{"compound": "Mg3GaN3", "space_group": "R3m", "method": "r2SCAN meta-GGA", "shear modulus G [GPa]": 81, "Young's modulus E [GPa]": 201}